Within LDA, orthorhombic ordered Hf₀.₅Zr₀.₅Ir₂Ga [Cmmm, no. 65] (remark: doubtful: it includes the strain energy of another functional's geometry) is found to have a mixing energy relative to HfIr₂Ga and ZrIr₂Ga in the I4/mmm structure of 0.240 meV/atom.